At the HSE level, HfAg2F6 (P-3m1) shows a calculated least direct gap of 4.49 eV, a density of 5.98 g/cm³ and an energy above competing phases of 66 meV/atom.

At the HSE level, SnRa2K4As4 (P6_3cm) shows a calculated least direct gap of 1.10 eV.

According to GGA-PBE, Ni3Ti2LiSb3 (Imm2) (without spin polarization) has a calculated least direct gap of 0.73 eV.

According to HSE, SbCNCl6 (I4) has a calculated least direct gap of 3.41 eV.

According to r²SCAN, LaAsOSe2 (P2_1/m) has a calculated least direct gap of 0.54 eV.

According to HSE, HfMg2Br6 (P3m1) has a calculated least direct gap of 1.60 eV.

At the HSEsol level, MgBaLi4Te4 (P2/m) shows a calculated least direct gap of 2.41 eV and a density of 4.31 g/cm³.

In the lab, TiO2 (P42/mnm) shows a smallest direct gap of 3.2 eV (rutile) and a density of 4.26 g/cm³ (rutile, white pigment). At the r2SCANh level, rutile TiO2 (P42/mnm) shows a calculated least direct gap of 3.10 eV, a density of 4.29 g/cm³ and an energy above competing phases of 15 meV/atom.